Computed values

Q: What does r2SCAN meta-GGA give for hydrogen interstitial (H_i) in amorphous Sn-Zn oxide with Sn:Zn = 1:2 (total charge -1, r(H–Zn)₁ = 1.65 Å, r(H–Zn)₂ = 1.71 Å, r(H···O) = 2.52 Å to the nearest O) (remark: a learned potential made the glass; this method's wavenumbers just missed their lab check)?
A: The largest harmonic wavenumber of the hydrogen vibrations is 1664 1/cm and the H Bader charge is -0.43 e.

Task: estimate the r2SCAN meta-GGA result for H_i defect in amorphous In-Al-Zn oxide, cation ratio In:Al:Zn = 3:1:2 (one H–In bond (1.75 Å) and one H–Zn bond (2.07 Å), first O neighbour of H at 2.39 Å, defect in the -1 charge state) (remark: a learned potential made the glass; this method's wavenumbers just missed their lab check).
Answer: largest harmonic wavenumber of the hydrogen vibrations 1711 1/cm and H Bader charge -0.36 e